Computed values

Calculations on the Fe<sub>3</sub>Pd(110) surface (Fm-3m) with RPA, on RPBE's structures yield an adsorption energy of H in the RPA of -0.39 eV.

With RPA, on RPBE's structures, we obtain for the PdAg<sub>3</sub>(010) surface (Pmm2) (sites: 1) an adsorption energy of H in the RPA of -0.42 eV.

Calculations on the NiPt<sub>3</sub>Zn<sub>4</sub>(114) surface (I4/mmm) with RPA, on RPBE's structures yield an adsorption energy of H in the RPA of -0.46 eV.

Calculations on the Mo<sub>4</sub>PdAu(001) surface (P2/m) (sites: 1) with RPA, on RPBE's structures yield an adsorption energy of H in the RPA of -0.02 eV, an adsorption energy of CO in the RPA of -0.68 eV and an adsorption energy of H less that of CO in the RPA of 0.66 eV.

With RPA, on RPBE's structures, we obtain for the Pt<sub>8</sub>Te(0001) surface (P-3m1) (sites: 1) an adsorption energy of H in the RPA of -0.33 eV, an adsorption energy of OOH in the RPA of 4.22 eV and an adsorption energy of H less that of OOH in the RPA of -4.55 eV.

With RPA, on RPBE's structures, we obtain for the (0001) surface of PtAu2 (P-3m1) (sites: 1) an adsorption energy of H in the RPA of 0.16 eV, an adsorption energy of OOH in the RPA of 4.51 eV and an adsorption energy of H less that of OOH in the RPA of -4.35 eV.

With RPA, on RPBE's structures, we obtain for the Nb<sub>4</sub>N<sub>5</sub>(001) surface (I4/m) (sites: 1) an adsorption energy of H in the RPA of 0.12 eV.

Calculations on the Rh<sub>2</sub>InGa(110) surface (Fm-3m) (sites: 1) with RPA, on RPBE's structures yield an adsorption energy of H in the RPA of -0.29 eV.